Calculated properties

Formula; Space group; System; Method; Ionization potential [eV]
FeN4; P-1; (110) surface, 3.6 Å film; r2SCAN; 5.05
Ca2HfO4(100) slab; Pbam, No. 55; 11.4 Å film; r²SCAN+SOC; 5.86
Cd2CuP2O8; P-1; (001) surface, 13.0 Å film; TM; 6.40
Pb5S3Se2(100) slab; C2/m, No. 12; 12.2 Å film; r2SCAN; 5.10
Ag2SnSSe2(010) slab; Cmc21, No. 36; 10.9 Å film; PBEsol; 5.45
Ag2SnSe2Te; Cmc21; (010) surface, 3.8 Å film; HSE06; 5.62
BaGaSnH(11-20) slab; P3m1, No. 156; 11.3 Å film; r²SCAN+SOC; 3.81
ZrTiGe2O8; Cmm2; (100) surface, 9.6 Å film; HISS; 9.08
avogadrite (KBF4); Pnma; (100) surface, 13.0 Å film; HISS; 10.62
Ga2NP; -; slab cut parallel to the (110) plane, about 9 Å thick (on the ordered crystal's own axes); r²SCAN-L; 5.42
dehydroxylated pyrophyllite (Al2Si4O11); P-1; sheet, 1 layer; r²SCAN+D3(BJ); 7.27
RbCdGeAs2(110) slab; P-1, No. 2; 12.5 Å film; r2SCAN; 3.82
BiGaTeO6(11-20) slab; P312, No. 149; 5.2 Å film; TM; 7.23
Al4PAs3(11-20) slab; P3m1, No. 156; 6.0 Å film; PBEsol; 5.52
K2NaNbSe4; -; slab cut parallel to the (100) plane, about 12 Å thick (on the ordered crystal's own axes); PBEsol; 5.60
Sr2ZnNAs(100) slab; P21/m, No. 11; 19.5 Å film; PBEsol+U; 2.27